Task: estimate the PBEsol result for monoclinic Sc2InGaN4 (space group Pm).
Answer: energy difference ΔE with respect to the Amm2 ordered configuration -16.50 meV/atom

Q: What does r²SCAN give for Sc3InN4 (space group C2/c) (+3% biaxial strain in the (001) plane, other dimensions held)?
A: The hole eff. mass (directional harmonic avg.) is 0.524 mₑ, the total energy per atom referenced to zero strain is 30.94 meV/atom and the average in-plane normal stress (+ tensile, − compressive) is 13.58 GPa.